DFT results

r2SCAN+U gives CrTiF6 in No. 2 an E_form of -3.37 eV per atom.
DFT (r2SCAN) gives Y6CoPt2 in No. 14 an E_form of -0.63 eV per atom.
DFT (r2SCAN) predicts that Na3Bi(AsO4)(BO3) in No. 11 has an E_form of -1.89 eV per atom.
DFT (r2SCAN) predicts that KAsH in No. 12 has an E_form of -0.37 eV per atom.